Calculated properties

r2SCAN+D3(BJ) gives a sheet of Mo4Se7S (R3m) (2 layers) an energy of cleavage of 0.45 J m-2.
vdW-DF-cx gives a sheet of Zr2TiS6 (C2/m) (1 layer) an energy of cleavage of 0.38 J m-2.
PET-MAD-S 1.6+D3(BJ) (machine-learned potential) gives a sheet of Hf3S2Se2Te2 (C2) (1 layer) an energy of cleavage of 0.34 J m-2.
r2SCAN+D3(BJ) predicts that a two-dimensional (2D) nanosheet of HgTeSe$_2$ (C2/m, No. 12) (1 layer) has an energy of cleavage of 0.51 J m-2.